crystal	space group	case	functional	remark	result
4H-carborundum	No. 186	zinc substitutional on silicon (ZnSi), hexagonal Si site, net spin 2 μB at charge 0 and 1 μB at charge -1, metastable configuration at charges 0 and -1	DFT-HSE06	the spin is unsure; the carrier changes its orbital on the way; from an extrapolated curve; such barriers missed their lab check, and real ones can be far lower	ΔE_b for hole capture, q = -1 (classical, from potential energy curves along the configuration coordinate) 0.18 eV
third transition state in the aqueous cleavage of the Si-N bond of SiCl(OH)2-NHSiH3 (a cluster model of nitride with leftover Cl) by water (helped by NH3)	-	3 further explicit waters, etchant at 1 mol/L, associative path; at this point: Si-N breaks and H transfer	B3LYP-D4/C-PCM	-	d(Si–N) for the bond to the leaving group 2.476 Å; absolute value of the imaginary frequency 175 1/cm
theta-aluminium oxide	No. 12	hafnium substitutional on aluminum (HfAl), charge 0, spin 1/2, on the Al site with 6 O at a mean 1.93 Å, about Cs symmetry, nucleus: O with 2 Al at 1.76 to 1.81 Å and 1 Hf at 2.04 Å, 2.04 Å from the atom with the most spin, mean of 2 alike	DFT-HSE06	-	p-orbital spin population in the atom's PAW sphere 0.026 electrons
ordered ZnSe0.25S0.75	No. 215	molybdenum substitutional on zinc (MoZn), ordered alloy, under the most favorable growth conditions for the defect, Δμ_Mo = 0 eV and Δμ_Zn = -0.5 eV relative to the elemental phases	r²SCAN with HSE06 band edges	an unsure finite-size correction; not checked against measurements	E_form at the VBM (q = +3) 0.24 eV